optB88-vdW//r2SCAN+rVV10 gives the reaction [C4H9S]* + MoO2Cl2 → Cl* + [C4H9S]MoO2Cl at a full inhibitor layer of butanethiol (bound by BuSH + OH* → C4H9S* + H2O; 4.1 per nm²) on W native oxide, modeled as a-WO3 with 4.1 OH/nm² (1.46 nm² cell) (remark: not checked against measurements; one patch of a glass that a learned potential made; the separated products may be too high) a reaction energy from the separated reactants to the separated products of 0.55 eV.

r2SCAN+rVV10//rev-vdW-DF2 predicts that the reaction WCl6* + H* → WCl5* + HCl* on Si-terminated tetragonal WSi2(112) (remark: this method puts whole depositions too far uphill) has a surface reaction energy ΔE, each adsorbate in its own cell of 0.42 eV.

DFT (LDA) predicts that anatase TiO2 with 2 Y for Ti and 1 W for Ti in 8 formula units (lowest arrangement found, stress-free, space group P1, the ideal anatase cell's axes a ≤ b) (remark: not checked against measurements; the anatase cell is partly reconstructed; the cell is polar, so this may be a frozen ferroelectric's response; includes local shifts around the defects) has an ionic polarisation (point-charge model, formal valences) of 11.5 μC/cm2.

RPBE//rev-vdW-DF2 predicts that cyclo[CCHCHCHCH]_ads → cyclo[CCCHCHCH]_ads + H_ads at the Al/Sc-terminated Al3Sc(111) surface has an activation energy (E_a) relative to the adsorbed reactant state of 1.38 eV.

ωB97M-V/C-PCM//B3LYP-D4 predicts that the aqueous cleavage of the Ga-N bond of Ga(OH)2(H2O)-NHGa(OH)2(H2O) (a cluster model of GaN) by F⁻ (3 further explicit waters, etchant at 1 mol/L, a path on which the metal first binds the new group) (remark: this method missed its lab check; the change with temperature is unreliable; the metal has fewer neighbors than in many solids, so may react far more easily than its film; the metal may hold too few waters; ωB97M-V's barriers on metals are below measured ones; forms with a further bridge, which can be much lower, were left out) has a log10 of the per-bond transition state theory rate in s⁻¹ at 80 °C in 1 M etchant of 6.7.

DFT-r2SCAN gives the Σ9 (111)/(-1-15)[1-10] asymmetric tilt grain boundary in CsCl-type RhAl (remark: not checked against measurements) a work of separation (W_sep) of 3.16 J/m2.

RPBE-D3//r2SCAN+rVV10 gives atomic F adsorbed on Si0.5Ge0.5(100)-(2×1), with one H on each dimer atom (coverage 0.82 per nm²) (remark: not checked against measurements; one random arrangement of the alloy; a bond of the surface opens) an energy of adsorption, negative when adsorption is favorable of -3.82 eV and an E_ads (vs. ½ F2) of -2.84 eV.

r2SCAN+rVV10 predicts that polar o-HfO2 with 12.5% of the cations replaced by Bi and 3.12% of the O sites left vacant as compensation (stress-free, one quasi-random Hf28Bi4O62 cell) has an average volume per cation of 34.38 Å3 and a mean polar displacement of the anions from their fluorite sites of 0.248 Å.